Relaxed structures from a DFT study of an As vacancy near the interface of Al2O3 on cation-terminated In0.5Ga0.5As(001)

They can include metastable forms and reference structures, such as a clean host or a free molecule. Learned potentials proposed many of the starting structures, and made any amorphous part.

A periodic cell (Al58As47Ga28H2In28O98, charge +2, net moment 1 μB), relaxed in r2SCAN:
261
Lattice="11.849 0 0 0 11.7451 0 0.4268 0.5867 31.418" pbc="T T T"
In 0.47 0.135 0.037
In 6.541 5.641 0.002
Ga 9.108 3.155 0.094
O 7.886 10.622 0.134
Ga 2.658 3.335 0.226
In 11.455 6.625 0.269
In 6.145 0.091 0.453
Ga 2.922 9.2 0.85
Ga 8.992 9.304 0.835
As 4.397 4.77 1.512
As 7.665 1.838 1.666
As 10.268 4.74 1.662
As 7.551 7.49 1.732
As 1.695 1.687 1.819
As 1.565 7.504 1.842
As 10.564 10.813 1.879
As 4.433 10.662 2.01
In 0.065 3.245 3.106
In 5.946 3.31 3.075
Ga 9.046 0.4 3.226
Ga 3.133 6.118 3.184
Ga 8.9 6.109 3.239
In 6.022 8.988 3.263
In 0.107 9.164 3.318
Ga 3.023 0.386 3.397
As 1.711 4.67 4.613
As 7.655 10.569 4.61
As 4.472 1.85 4.717
As 10.33 1.883 4.72
As 7.539 4.672 4.704
As 4.358 7.633 4.734
As 10.312 7.619 4.664
As 1.694 10.606 4.815
In 6.071 0.293 6.106
In 0.119 6.159 6.094
Ga 8.983 9.121 6.128
In 11.912 0.386 6.2
Ga 3.057 3.274 6.16
Ga 8.953 3.277 6.196
In 5.993 6.179 6.188
Ga 3.044 9.119 6.225
As 7.606 1.775 7.633
As 10.363 4.743 7.621
As 1.663 7.628 7.63
As 7.633 7.658 7.617
As 4.435 10.622 7.606
As 10.319 10.597 7.614
As 1.661 1.891 7.667
As 4.38 4.725 7.663
Ga 3.068 0.385 9.026
Ga 8.981 0.32 9.097
In 6.011 3.249 9.101
Ga 2.976 6.148 9.119
Ga 9.035 6.207 9.103
In 6.038 9.144 9.056
In 11.859 9.057 9.072
In 11.947 3.374 9.224
As 1.617 10.651 10.417
As 7.653 4.725 10.521
As 4.455 7.575 10.506
As 7.592 10.606 10.548
As 4.386 1.807 10.568
As 10.357 1.779 10.571
As 10.375 7.603 10.652
As 1.595 4.93 10.781
Ga 3.306 9.39 11.56
In 6.058 0.377 12.03
Ga 2.968 3.265 11.997
Ga 9.025 3.291 12.022
In 6.141 6.211 12.04
Ga 8.947 9.111 11.984
In 11.92 0.274 12.063
In 0.216 6.587 12.531
As 4.552 4.604 13.377
As 4.4 10.521 13.352
As 1.648 1.799 13.487
As 7.7 1.812 13.493
As 10.385 4.735 13.531
As 10.328 10.479 13.464
As 7.683 7.625 13.559
In 11.726 8.631 14.77
Ga 2.97 11.912 14.777
In 6.006 9.122 14.882
Ga 9.033 11.999 14.92
In 5.996 3.095 15.037
In 11.758 3.088 15.03
Ga 9.036 6.09 15.108
Ga 3.519 5.779 15.165
As 1.473 10.446 16.049
As 4.56 1.265 16.289
As 1.971 4.323 16.261
As 7.467 10.746 16.298
As 4.503 7.583 16.439
As 7.662 4.486 16.512
As 10.411 1.467 16.584
As 10.404 7.385 16.703
Ga 2.804 9.053 17.497
Ga 8.803 9.091 17.47
Ga 3.19 2.603 17.681
In 6.514 6.411 17.785
Ga 8.911 2.781 18.027
In 0.563 11.994 18.076
O 1.502 7.828 18.193
In 1.614 5.77 18.256
In 6.149 12.07 18.33
O 7.404 8.154 18.376
O 1.651 2.014 18.613
O 7.869 1.477 18.943
O 4.353 3.335 18.931
O 2.928 10.13 18.941
H 9.649 3.7 19.028
O 8.728 10.177 19.102
O 3.361 6.002 19.52
O 4.385 0.74 19.589
Al 0.933 8.4 19.733
Al 7.242 9.294 19.745
O 5.774 10.278 19.665
O 0.803 4.612 19.791
Al 4.63 4.815 19.795
O 6.058 5.866 19.775
O 11.28 9.253 19.813
O 11.671 11.696 19.982
Al 1.19 2.899 20.091
Al 10.136 10.671 20.13
Al 4.052 10.804 20.095
Al 4.431 2.245 20.614
O 11.924 7.088 20.663
Al 8.036 1.488 20.767
O 11.489 2.501 20.807
O 6.313 2.236 20.907
O 2.322 8.356 20.858
Al 3.147 6.853 21.046
O 9.6 0.526 21.108
O 2.645 2.921 21.09
O 7.21 8.224 21.193
Al 0.495 5.529 21.265
O 4.775 4.042 21.379
Al 6.244 6.72 21.359
O 8.597 3.116 21.508
Al 10.903 8.423 21.453
O 9.52 9.661 21.5
Al 11.444 0.842 21.636
O 3.226 10.645 21.758
Al 10.325 3.297 21.936
Al 6.779 3.692 21.937
O 7.367 11.933 21.922
O 2.176 5.667 21.977
O 4.603 6.936 21.973
O 4.344 1.204 22.186
O 10.957 4.946 22.191
O 1.274 0.936 22.377
Al 3.101 4.077 22.445
O 6.964 5.45 22.36
Al 2.177 9.29 22.396
O 9.839 7.432 22.492
Al 8.43 8.607 22.547
O 0.349 9.137 22.486
Al 6.017 1.081 22.643
Al 9.002 11.477 22.809
Al 2.898 12.106 22.817
O 10.88 11.475 23.049
O 11.042 2.345 23.244
O 6.549 2.701 23.377
Al 10.276 6.048 23.481
O 1.617 3.768 23.589
O 2.881 8.101 23.567
O 4.181 4.754 23.705
O 8.529 9.994 23.732
Al 1.067 2.072 23.788
Al 3.81 6.56 23.833
Al 11.853 10.279 23.832
O 8.858 1.18 23.941
O 7.582 7.71 23.862
O 1.843 10.361 24.033
Al 7.267 6.007 24.063
O 8.957 5.195 24.238
O 2.818 1.308 24.35
O 6.195 0.464 24.393
O 11.761 6.378 24.411
Al 7.361 1.778 24.622
Al 1.19 5.123 24.723
O 5.298 6.816 24.731
Al 10.334 1.683 24.888
Al 2.425 8.982 25.049
Al 8.174 8.951 25.14
O 12.112 1.449 25.225
Al 5.063 4.628 25.246
O 2.637 5.965 25.237
O 11.042 9.575 25.224
O 6.817 4.786 25.257
O 6.363 9.553 25.422
O 9.483 7.581 25.557
Al 8.559 4.148 25.709
Al 11.415 7.79 25.694
O 10.259 3.367 25.769
Al 3.703 1.462 25.884
Al 5.413 8.16 25.9
Al 6.087 11.231 25.872
O 4.646 3.018 25.974
O 7.852 2.529 26.086
O 1.264 8.329 26.176
O 3.74 8.758 26.179
O 9.762 0.506 26.269
O 1.053 4.316 26.301
O 4.581 11.81 26.553
O 8.608 9.709 26.726
Al 10.3 10.517 26.701
Al 0.749 1.059 26.841
O 4.546 5.359 26.897
Al 2.635 5.115 27.019
O 11.16 6.583 27.041
O 2.405 1.499 27.125
Al 11.433 3.68 27.083
Al 9.394 6.66 27.059
O 6.599 7.472 27.08
O 12.105 11.185 27.059
O 6.955 12.063 27.217
O 8.753 5.042 27.256
Al 8.476 1.274 27.368
Al 2.612 8.115 27.569
Al 4.872 3.668 27.742
O 11.565 2.087 27.869
O 1.935 6.472 27.968
Al 5.617 6.334 28.117
Al 7.648 8.835 28.057
O 3.115 3.821 28.211
O 10.836 9.456 28.213
Al 12.126 6.224 28.44
O 4.185 7.58 28.377
Al 5.422 12.121 28.363
O 4.925 2.105 28.489
O 6.292 4.615 28.468
O 8.882 7.462 28.48
O 6.081 9.713 28.461
O 8.85 2.663 28.552
Al 12.218 10.432 28.619
Al 8.038 4.218 28.716
O 11.764 4.513 28.679
O 1.967 9.536 28.674
Al 3.091 1.963 28.756
O 9.24 12.044 28.815
Al 10.538 1.445 29.215
O 3.717 11.913 29.152
Al 5.196 8.569 29.428
Al 10.011 8.481 29.467
O 8.452 9.496 29.551
O 6.181 7.111 29.743
O 11.451 7.191 29.683
O 11.749 11.797 29.712
Al 3.026 10.479 29.753
Al 8.076 11.158 29.787
O 6.523 12.036 29.84
O 1.739 2.158 29.929
Al 0.644 3.558 30.013
O 8.336 4.755 30.435
O 10.901 2.699 30.574
O 4.177 9.383 30.584
H 4.153 3.308 30.69
O 1.483 4.676 31.075
O 10.487 8.83 31.189
O 2.136 10.789 31.242

A periodic cell (Al58As47Ga28H2In28O98, charge -2, net moment 1 μB), relaxed in r2SCAN:
261
Lattice="11.849 0 0 0 11.7451 0 0.4268 0.5867 31.418" pbc="T T T"
In 6.541 5.675 0.037
In 0.509 0.126 0.105
Ga 9.104 3.157 0.087
O 7.905 10.624 0.14
Ga 2.7 3.342 0.268
In 11.437 6.659 0.289
In 6.161 0.097 0.473
Ga 2.951 9.201 0.879
Ga 9.002 9.311 0.877
As 4.416 4.786 1.535
As 7.678 1.855 1.67
As 10.282 4.738 1.654
As 7.563 7.507 1.769
As 1.718 1.709 1.852
As 1.575 7.519 1.852
As 10.583 10.816 1.905
As 4.456 10.668 2.028
In 5.97 3.329 3.119
In 0.088 3.274 3.153
Ga 3.146 6.139 3.221
Ga 9.068 0.423 3.255
Ga 8.932 6.118 3.268
In 6.041 9.012 3.326
Ga 3.047 0.395 3.434
In 0.135 9.18 3.37
As 1.731 4.702 4.648
As 7.687 10.596 4.638
As 4.503 1.853 4.742
As 10.357 1.896 4.747
As 7.575 4.688 4.73
As 10.356 7.613 4.691
As 4.384 7.636 4.771
As 1.721 10.628 4.856
In 6.092 0.305 6.164
Ga 3.086 3.295 6.185
Ga 8.991 3.298 6.246
In 0.159 6.191 6.18
In 6.049 6.202 6.247
Ga 9.022 9.132 6.152
In 0.095 0.416 6.268
Ga 3.062 9.126 6.281
As 4.465 10.625 7.645
As 10.349 10.601 7.638
As 7.645 1.789 7.669
As 1.693 1.939 7.704
As 4.439 4.716 7.675
As 10.39 4.762 7.682
As 1.703 7.653 7.709
As 7.702 7.683 7.652
Ga 9.018 0.332 9.142
Ga 3.065 0.385 9.066
In 6.079 9.147 9.1
In 6.061 3.268 9.162
Ga 3.093 6.161 9.171
Ga 9.116 6.273 9.208
In 11.867 9.095 9.172
In 0.138 3.426 9.311
As 1.692 10.652 10.448
As 4.521 7.634 10.521
As 4.434 1.786 10.575
As 10.379 1.8 10.619
As 7.695 4.746 10.581
As 7.657 10.588 10.587
As 1.687 4.979 10.833
As 10.558 7.529 10.8
Ga 2.844 8.938 11.832
Ga 3.052 3.282 12
Ga 9.024 9.031 11.987
In 6.015 0.278 12.056
In 11.972 0.271 12.054
Ga 9.091 3.343 12.115
In 6.075 6.176 12.075
In 1.155 7.036 12.788
As 4.298 10.414 13.26
As 10.563 4.878 13.415
As 1.673 1.835 13.483
As 7.657 1.813 13.464
As 4.469 4.636 13.493
As 10.327 10.493 13.476
As 7.686 7.604 13.583
Ga 3.027 11.928 14.693
Ga 2.882 6.023 14.823
In 5.921 9.104 14.825
In 11.731 8.723 14.874
Ga 8.986 12.02 14.88
In 5.973 3.128 15.009
In 11.852 3.258 15.014
Ga 9.053 5.975 15.007
As 1.51 10.55 16.067
As 4.462 1.392 16.295
As 4.404 7.496 16.267
As 7.431 10.715 16.259
As 10.357 1.581 16.465
As 7.625 4.503 16.515
As 1.76 4.595 16.488
As 10.319 7.366 16.699
Ga 2.847 9.002 17.337
Ga 8.711 9.057 17.461
Ga 3.055 2.824 17.614
In 6.339 6.418 17.718
In 0.412 0.411 17.924
Ga 8.858 2.8 17.976
O 1.521 7.927 18.143
In 6.073 0.356 18.22
In 0.469 6.118 18.226
O 7.311 8.125 18.355
O 1.622 2.017 18.596
O 7.836 1.46 18.907
O 4.33 3.277 18.932
H 9.625 3.651 19.027
O 2.774 9.997 19.037
O 8.718 10.108 19.106
O 3.378 5.979 19.492
O 4.335 0.664 19.59
Al 1.347 8.93 19.552
O 0.729 4.575 19.745
Al 7.185 9.252 19.721
O 5.691 10.191 19.665
Al 4.588 4.795 19.75
O 6.072 5.796 19.757
O 11.5 9.295 19.818
O 11.644 11.718 19.887
Al 1.16 2.905 20.046
Al 10.18 10.589 20.077
Al 4.014 10.748 20.095
Al 4.383 2.21 20.549
O 11.817 6.936 20.478
Al 8.023 1.445 20.715
O 11.483 2.454 20.829
O 6.285 2.175 20.889
O 2.286 8.299 20.925
Al 3.114 6.787 20.962
O 9.586 0.457 21.084
O 2.608 2.901 21.077
Al 0.486 5.479 21.215
O 7.211 8.178 21.175
Al 6.211 6.68 21.316
Al 11.024 8.311 21.321
O 4.769 4.001 21.355
O 9.612 9.518 21.402
Al 11.45 0.771 21.546
O 8.584 3.065 21.49
O 3.185 10.607 21.771
Al 10.314 3.25 21.936
Al 6.724 3.667 21.881
O 7.365 11.909 21.914
O 2.149 5.638 21.976
O 4.568 6.912 21.962
O 4.319 1.184 22.167
O 10.983 4.88 22.207
O 6.953 5.419 22.333
O 1.251 0.9 22.369
Al 3.095 4.055 22.412
Al 2.169 9.23 22.44
O 9.907 7.367 22.463
Al 8.507 8.533 22.472
O 0.353 9.028 22.513
Al 6.003 1.076 22.587
Al 9.005 11.472 22.777
Al 2.882 12.094 22.798
O 10.889 11.428 22.991
O 11.018 2.359 23.295
O 6.542 2.685 23.341
Al 10.312 5.995 23.458
O 1.629 3.726 23.597
O 2.895 8.087 23.616
O 4.178 4.74 23.678
O 8.57 9.946 23.65
Al 1.025 2.048 23.763
Al 3.82 6.546 23.762
O 7.616 7.671 23.824
Al 11.823 10.213 23.794
O 8.87 1.135 23.943
Al 7.317 5.963 24.011
O 1.805 10.317 24.054
O 8.981 5.156 24.23
O 2.81 1.266 24.345
O 11.767 6.338 24.434
O 6.194 12.196 24.367
Al 7.363 1.762 24.57
Al 1.201 5.082 24.714
O 5.272 6.799 24.726
Al 10.325 1.684 24.909
Al 8.188 8.931 25.08
Al 2.413 8.964 25.078
O 12.106 1.431 25.227
Al 5.05 4.677 25.231
O 6.815 4.793 25.237
O 2.642 5.925 25.237
O 11.037 9.553 25.224
O 6.365 9.541 25.38
O 9.485 7.565 25.555
Al 8.547 4.14 25.718
Al 11.412 7.755 25.692
O 10.249 3.357 25.819
Al 3.714 1.465 25.861
Al 5.406 8.152 25.872
Al 6.104 11.227 25.851
O 7.85 2.512 26.032
O 4.634 3.042 25.957
O 1.255 8.305 26.204
O 3.737 8.748 26.207
O 9.766 0.501 26.289
O 1.049 4.292 26.306
O 4.6 11.814 26.532
O 8.601 9.705 26.676
Al 10.302 10.505 26.682
Al 0.768 1.039 26.827
O 4.537 5.372 26.902
Al 2.629 5.103 27.008
O 2.418 1.487 27.112
Al 11.443 3.658 27.107
O 11.147 6.564 27.057
Al 9.382 6.66 27.061
O 6.57 7.481 27.079
O 12.123 11.166 27.058
O 6.975 12.047 27.212
O 8.707 5.063 27.253
Al 8.474 1.301 27.379
Al 2.615 8.093 27.592
Al 4.864 3.671 27.73
O 11.579 2.054 27.874
O 1.928 6.451 27.975
Al 7.631 8.86 28.023
Al 5.596 6.348 28.133
O 3.112 3.809 28.202
O 10.828 9.458 28.201
O 4.169 7.568 28.421
O 6.048 9.727 28.422
Al 5.441 12.105 28.356
O 4.932 2.096 28.462
O 8.703 2.693 28.52
O 6.249 4.639 28.49
Al 12.118 6.212 28.458
O 8.866 7.484 28.467
Al 0.388 10.396 28.61
Al 3.1 1.951 28.75
Al 7.989 4.252 28.728
O 11.773 4.495 28.696
O 1.982 9.517 28.692
O 9.276 12.093 28.85
O 3.729 11.9 29.136
Al 10.665 1.352 29.261
Al 5.204 8.581 29.43
Al 9.992 8.496 29.46
O 8.44 9.536 29.499
O 6.203 7.139 29.745
O 11.445 7.203 29.683
O 11.815 11.737 29.735
Al 3.04 10.478 29.77
Al 8.104 11.193 29.803
O 6.535 12.034 29.841
O 1.738 2.125 29.913
Al 0.67 3.541 30.033
O 8.338 4.786 30.432
O 10.918 2.671 30.558
O 4.202 9.395 30.592
H 4.149 3.277 30.697
O 1.526 4.66 31.065
O 10.464 8.852 31.171
O 2.171 10.795 31.259

A periodic cell (Al58As47Ga28H2In28O98, charge +1), relaxed in r2SCAN:
261
Lattice="11.849 0 0 0 11.7451 0 0.4268 0.5867 31.418" pbc="T T T"
In 6.532 5.653 0.018
In 0.47 0.136 0.056
Ga 9.101 3.163 0.103
O 7.888 10.626 0.139
Ga 2.664 3.345 0.243
In 11.444 6.632 0.28
In 6.145 0.094 0.463
Ga 2.915 9.2 0.857
Ga 8.989 9.306 0.853
As 4.393 4.778 1.52
As 7.657 1.848 1.668
As 10.263 4.744 1.668
As 7.543 7.499 1.743
As 1.69 1.696 1.825
As 1.555 7.511 1.848
As 10.56 10.819 1.886
As 4.428 10.664 2.009
In 0.063 3.251 3.116
In 5.938 3.314 3.083
Ga 9.04 0.409 3.226
Ga 3.125 6.127 3.188
Ga 8.891 6.114 3.245
In 6.013 8.998 3.276
In 0.097 9.171 3.329
Ga 3.019 0.389 3.397
As 1.709 4.676 4.621
As 7.654 10.577 4.615
As 4.472 1.845 4.722
As 10.326 1.883 4.724
As 7.533 4.675 4.711
As 4.354 7.635 4.741
As 10.311 7.616 4.672
As 1.691 10.612 4.819
In 6.065 0.295 6.11
In 0.114 6.162 6.095
Ga 8.98 9.125 6.122
In 11.908 0.389 6.203
Ga 3.054 3.276 6.151
Ga 8.947 3.279 6.192
In 5.989 6.183 6.19
Ga 3.039 9.126 6.221
As 7.607 1.774 7.638
As 10.363 4.735 7.624
As 1.662 7.63 7.633
As 7.633 7.661 7.621
As 4.435 10.617 7.614
As 10.319 10.592 7.618
As 1.664 1.892 7.668
As 4.383 4.717 7.664
Ga 3.066 0.386 9.017
Ga 8.979 0.32 9.089
In 6.008 3.247 9.099
Ga 2.978 6.147 9.104
Ga 9.037 6.207 9.089
In 6.037 9.143 9.056
In 11.859 9.056 9.07
In 11.942 3.369 9.219
As 1.622 10.648 10.418
As 7.658 4.721 10.518
As 4.456 7.564 10.509
As 4.389 1.798 10.571
As 10.361 1.766 10.575
As 7.597 10.602 10.551
As 10.379 7.596 10.654
As 1.603 4.923 10.775
Ga 3.307 9.381 11.554
In 6.057 0.37 12.022
Ga 2.969 3.26 11.987
Ga 9.026 3.286 12.011
In 6.145 6.206 12.034
Ga 8.954 9.107 11.973
In 11.919 0.263 12.061
In 0.221 6.572 12.518
As 4.552 4.6 13.374
As 4.4 10.511 13.352
As 1.652 1.791 13.485
As 7.701 1.803 13.49
As 10.384 4.728 13.529
As 10.338 10.46 13.471
As 7.69 7.617 13.557
In 11.735 8.603 14.765
Ga 2.97 11.905 14.769
In 6.009 9.112 14.868
Ga 9.032 11.985 14.909
In 5.995 3.086 15.03
In 11.761 3.083 15.015
Ga 9.042 6.093 15.099
Ga 3.516 5.779 15.153
As 1.474 10.44 16.051
As 4.558 1.259 16.291
As 1.974 4.32 16.256
As 7.476 10.728 16.298
As 4.505 7.576 16.435
As 7.664 4.478 16.505
As 10.406 1.467 16.575
As 10.417 7.36 16.713
Ga 2.812 9.053 17.492
Ga 8.813 9.071 17.456
Ga 3.187 2.603 17.671
In 6.513 6.403 17.773
Ga 8.906 2.78 18.016
In 0.546 12.005 18.055
In 1.603 5.77 18.245
O 1.51 7.827 18.197
In 6.153 12.059 18.309
O 7.41 8.141 18.373
O 1.651 2.012 18.613
O 7.867 1.475 18.94
O 4.349 3.329 18.934
H 9.646 3.687 19.028
O 2.942 10.11 18.951
O 8.735 10.164 19.099
O 3.355 5.997 19.52
O 4.393 0.733 19.594
Al 0.943 8.403 19.732
Al 7.248 9.285 19.734
O 5.782 10.271 19.667
O 0.803 4.612 19.791
Al 4.627 4.813 19.79
O 6.056 5.862 19.772
O 11.288 9.252 19.818
O 11.672 11.695 19.973
Al 1.192 2.899 20.087
Al 10.138 10.666 20.123
Al 4.063 10.798 20.095
Al 4.433 2.243 20.607
O 11.93 7.089 20.666
Al 8.037 1.488 20.76
O 11.493 2.498 20.811
O 6.315 2.24 20.908
O 2.325 8.354 20.866
Al 3.148 6.85 21.042
O 9.601 0.525 21.104
O 2.644 2.919 21.091
O 7.216 8.22 21.189
Al 0.498 5.528 21.263
O 4.773 4.043 21.377
Al 6.244 6.718 21.353
O 8.599 3.115 21.509
Al 10.909 8.423 21.453
O 9.525 9.661 21.501
Al 11.449 0.833 21.622
O 3.231 10.646 21.763
Al 10.328 3.294 21.938
Al 6.783 3.693 21.936
O 7.37 11.936 21.921
O 2.178 5.666 21.98
O 4.604 6.937 21.972
O 4.346 1.21 22.188
O 10.959 4.946 22.19
O 1.274 0.934 22.377
Al 3.104 4.076 22.444
O 6.965 5.451 22.358
Al 2.18 9.292 22.4
O 9.843 7.432 22.492
Al 8.432 8.607 22.543
O 0.352 9.137 22.491
Al 6.02 1.086 22.64
Al 9.006 11.478 22.804
Al 2.901 12.111 22.815
O 10.884 11.476 23.043
O 11.043 2.355 23.255
O 6.554 2.703 23.377
Al 10.278 6.047 23.48
O 1.619 3.767 23.591
O 2.883 8.104 23.57
O 4.183 4.755 23.706
O 8.531 9.995 23.728
Al 1.063 2.072 23.787
Al 3.81 6.561 23.831
Al 11.854 10.282 23.833
O 8.863 1.179 23.94
O 7.584 7.711 23.86
O 1.843 10.361 24.038
Al 7.269 6.009 24.061
O 8.958 5.197 24.238
O 2.818 1.309 24.35
O 6.199 0.465 24.391
O 11.761 6.377 24.413
Al 7.366 1.777 24.619
Al 1.19 5.122 24.724
O 5.297 6.821 24.73
Al 10.334 1.688 24.894
Al 2.424 8.982 25.052
Al 8.174 8.954 25.138
O 12.112 1.446 25.226
Al 5.063 4.63 25.247
O 2.635 5.967 25.236
O 11.042 9.578 25.225
O 6.816 4.791 25.256
O 6.362 9.556 25.418
O 9.483 7.584 25.558
Al 8.558 4.153 25.713
Al 11.414 7.792 25.696
O 10.26 3.373 25.775
Al 3.703 1.465 25.885
Al 5.412 8.164 25.9
Al 6.089 11.235 25.872
O 4.647 3.02 25.973
O 7.854 2.532 26.079
O 1.262 8.33 26.177
O 3.739 8.76 26.182
O 9.761 0.511 26.272
O 1.053 4.316 26.302
O 4.581 11.811 26.548
O 8.606 9.714 26.721
Al 10.299 10.521 26.703
Al 0.75 1.06 26.844
O 4.544 5.363 26.895
Al 2.634 5.118 27.021
O 11.159 6.585 27.045
O 2.405 1.501 27.125
Al 11.434 3.682 27.09
Al 9.393 6.666 27.063
O 6.597 7.474 27.079
O 12.106 11.186 27.062
O 6.956 12.068 27.217
O 8.747 5.051 27.257
Al 8.476 1.283 27.375
Al 2.611 8.117 27.573
Al 4.871 3.67 27.744
O 11.561 2.086 27.868
O 1.932 6.474 27.968
Al 5.615 6.338 28.121
Al 7.643 8.843 28.056
O 3.115 3.823 28.209
O 10.833 9.461 28.215
Al 12.124 6.227 28.448
O 4.182 7.58 28.379
O 6.069 9.716 28.449
Al 5.425 12.12 28.368
O 4.924 2.105 28.485
O 8.831 2.674 28.547
O 6.286 4.62 28.468
O 8.879 7.471 28.479
Al 12.218 10.432 28.623
Al 8.032 4.228 28.724
O 11.766 4.514 28.683
O 1.968 9.538 28.674
Al 3.09 1.965 28.761
O 9.244 12.055 28.821
Al 10.555 1.439 29.227
O 3.718 11.913 29.15
Al 5.193 8.572 29.429
Al 10.005 8.488 29.471
O 8.445 9.508 29.542
O 6.183 7.119 29.742
O 11.447 7.199 29.686
O 11.755 11.795 29.717
Al 3.026 10.481 29.758
Al 8.082 11.169 29.797
O 6.525 12.037 29.842
O 1.731 2.155 29.922
Al 0.646 3.56 30.023
O 8.333 4.766 30.436
O 10.898 2.703 30.573
O 4.175 9.384 30.584
H 4.139 3.3 30.691
O 1.491 4.682 31.07
O 10.476 8.837 31.189
O 2.134 10.792 31.241
